First-principles data

At the r2SCAN+rVV10 level, rutile TiO2 with 3 Ga for Ti and 3 Ta for Ti in 8 formula units (one quasi-random cell, stress-free, space group Imm2) (remark: not checked against measurements) shows an O-projected weight of the valence band edge of 0.99, a CBM Ti fraction of 0.63, a CBM Ta fraction of 0.18, a CBM Ga fraction of 0.12 and a CBM O fraction of 0.07. At the DD-RSH-CAM level, Ca incorporated on the Si sublattice in zinc-blende Ge0.5Si0.5 in F-43m (remark: a charge may not be stable) shows a (-/2-) double acceptor level above the valence band of 0.59 eV and a (-/2-) double acceptor level below the conduction band of 0.42 eV. According to r2SCAN, interstitial H in amorphous In-Zn oxide (In:Zn = 1:5) (charge -1, with H bonded to Zn at 1.58 Å, Zn at 1.81 Å, Zn at 2.16 Å, and 2.40 Å from the nearest O) (remark: a learned potential made the glass; this method's wavenumbers just missed their lab check) has a highest H vibrational frequency in the harmonic approximation of 1651 cm⁻¹ and a net Bader charge of H of -0.41 e. At the r2SCAN + Boltzmann transport with electron-phonon scattering level, ε-ZrH2 in I4/mmm (remark: this method missed its lab check on Hall coefficients for a constant mean free path) shows a low-field ordinary Hall constant at 295 K for a field applied along the a direction (positive if hole-like) of -5.62 ×10⁻¹⁰ m³/C, an ordinary Hall coefficient R_0 in the low-field limit (T = 295 K, H ∥ c, negative for electrons) of -12.9 ×10⁻¹⁰ m³/C, a direction-averaged ordinary low-field Hall coefficient R_H at 295 K (negative for electrons) of -8.04 ×10⁻¹⁰ m³/C and a lattice-scattering-limited Hall mobility at 295 K based on averages over directions of 54 cm² V⁻¹ s⁻¹.